## Hf₄CN in I4̄m2, no. 119, -1.5% isotropic strain within the (001) plane
PBE results
near-Fermi-level density of states (DOS, window half-width ≈ 0.2 eV): 0.360 states/eV per atom

## ZnTe in P6₃mc, no. 186, uniaxial strain ε = +0.5% along [0001]
r2SCANh results
theoretical energy gap: 2.5 eV
expt.: unstrained ZnTe (F-43m): band gap = 2.28 eV (298 K)

## Ge₂PtS₃Se₃, atomically thin sheet, in-plane strain: +0.5%, biaxial
HSE06@PBE results
theoretical Eg (direct): 1.303 eV

## HfCs₂F₆ in P3̄m1, no. 164
PET-MAD-S 1.6 (machine-learned potential) results
formation enthalpy: -3.7 eV per atom

## W2Si3C5 in I-4m2
r2SCAN results
lattice parameter along the a axis: 3.147 angstrom
lattice parameter c: 23.06 angstrom
mass density: 7.442 g/cm³
average nearest-neighbor distance ⟨dNN⟩: 1.925 angstrom
shortest W nearest-neighbour distance: 1.987 angstrom
maximum first-shell W–neighbour separation r_max: 2.070 angstrom

## rock-salt PbSe in Fm-3m, -0.8% biaxial strain in the (001) plane
PBE results
harmonic average of the effective mass of holes over crystal directions: 0.123 m_e
energy relative to the unstrained structure: 1.615 meV/atom
mean in-plane normal stress in the tension-positive convention: -1.062 GPa
expt.: unstrained PbSe (Fm-3m): hole mass = 0.34 m_e (300 K)

## AlGaNAs in P3m1, no. 156, uniaxial strain ε = -0.75% along [0001]
PBE results
mean lateral strain ε_lat: 0.175 %

## CeTh₂O₆ in Immm, no. 71
PBEsol results
theoretical Eg (direct): 1.958 eV

## LaPIn₂O₆ in P3̄m1, no. 164
MACE-MPA-0+D3(BJ) (machine-learned potential) results
remark: without LO-TO splitting
maximum zone-center phonon frequency (no LO-TO splitting): 567 cm⁻¹

## MoW in Cmme, no. 67, P = 12 GPa
vdW-DF-cx results
mean atomic volume: 15 A^3/atom

## MnFe2Pt3 in P4/mmm
PET-OMat-S (machine-learned potential) results
VRH shear modulus G: 74.36 GPa
Young's modulus E in the Hill approximation: 197.0 GPa
elastic stiffness constant C11: 308.4 GPa
elastic stiffness constant C12: 92.31 GPa
elastic stiffness constant C13: 157.4 GPa
elastic stiffness constant C33: 257.4 GPa

## GeSiO₄ in P321, no. 150, under biaxial strain of +2% in the (0001) plane, other dimensions fixed
PBEsol results
theoretical energy gap: 3.7 eV

## MoSSe, atomically thin sheet, in-plane strain: +2%, biaxial
Stillinger-Weber (force field) results
energy relative to the unstrained structure: 9.055 meV/atom
average in-plane stress (tensile positive): 2.305 N/m

## GaCuBS₄ in I4̄, no. 82
MACE-MPA-0 (machine-learned potential) results
mean atomic volume: 18 A^3/atom

## Co3Pt2Ni3 in P-4m2, -1.6% biaxial strain in the (001) plane
rSCAN results
remark: doubtful
mean atomic volume: 12 A^3/atom

## Nb2AsP in Imm2, +1% uniaxial strain along [001]
SevenNet-0 (machine-learned potential) results
energy relative to the unstrained structure: 0.635 meV/atom
axial stress under uniaxial loading (tensile positive): 1.175 GPa

## ZrHfN₂ in P6̄m2, no. 187
PBEsol results
mean atomic volume: 12 A^3/atom

## KBa2Ta3O9 in P-3m1
MS2 results
near-Fermi-level density of states (DOS, window half-width ≈ 0.4 eV): 0.189 states/eV per atom

## ZnCd₄O₅ in I4/mmm, no. 139
LDA results
remark: doubtful
near-Fermi-level density of states (DOS, window half-width ≈ 0.2 eV): 0.052 states/eV per atom

## Cu3In2AlO6 in C2/m, +3% uniaxial strain along [001]
PBE results
lattice parameter along the a axis: 14.72 angstrom
cell parameter along the b axis: 3.163 angstrom
lattice parameter c: 7.020 angstrom
mass density: 5.818 g/cm³
average nearest-neighbor distance ⟨dNN⟩: 1.931 angstrom
shortest In nearest-neighbour distance: 2.183 angstrom

## 1T-HfSe2 in P-3m1
PBE+D3(BJ) results
remark: doubtful: the gap is so narrow that the bands may be inverted
electron band mass: 0.40 m_e

## Ti₂PbSiO₆ in P4/mmm, no. 123
MACE-MPA-0 (machine-learned potential) results
mean atomic volume: 12 A^3/atom

## CdHgZn2S4 in Cm, at 3 GPa
r2SCAN results
maximum first-shell Hg–neighbour separation r_max: 2.521 angstrom
relative change in volume ΔV/V0: -4.105 %

## HfZrO4 in Pmmn, at 8 GPa
PBEsol results
mean atomic volume: 11 A^3/atom

## SnSi5 in C2/m
PET-OMat-S (machine-learned potential) results
mean atomic volume: 23 A^3/atom

## ZrHfCa₂O₆ in Fm3̄m, no. 225
r2SCAN results
mean atomic volume: 14 A^3/atom

## SnCdGe₂O₇ in C2, no. 5, uniaxial strain ε = +2% along [100]
r2SCAN results
maximum first-shell O–neighbour separation r_max: 1.772 angstrom
mean lateral strain ε_lat: -0.691 %

## PtMgO₂ in R3̄m, no. 166
PBE results
near-Fermi-level density of states (DOS, window half-width ≈ 0.2 eV): 0.827 states/eV per atom
average Fermi velocity: 2.432 10⁵ m/s

## ZnMg₂O₃ in P3̄m1, no. 164, +2% isotropic strain within the (0001) plane
r2SCAN results
minimum optical phonon frequency ω_min at the Γ point (imaginary modes negative): 119.7 cm⁻¹
ε∞ (isotropic average): 3.252
polarization-averaged long-wavelength refractive index: 1.803
ne − no: -0.007

## Ge3Sn3N8 in P-6
PBE results
minimum optical phonon frequency ω_min at the Γ point (imaginary modes negative): -74.33 cm⁻¹

## rock-salt GeS in Fm-3m
r2SCAN results
bulk modulus: 68 GPa
expt.: GeS (alpha-SnS type, Pnma): bulk modulus = 40.7 GPa

## TaGeSi in P2, no. 3, P = 8 GPa
r2SCAN results
near-Fermi-level density of states (DOS, window half-width ≈ 0.4 eV): 0.307 states/eV per atom